Simulation summary

- melt-quenched amorphous InGaZnO₄ (quench rate 270 K/ps), O atom (bonded to 1 In, 1 Ga and 2 Zn at 1.86 to 2.44 Å), pristine, quenched model 7: r2SCAN with semicore states (remark: such values missed their lab check; a learned potential made the glass; the sign means little, as η is near 1) ¹⁷O quadrupole coupling C_Q (eQV_zz/h) 2.84 MHz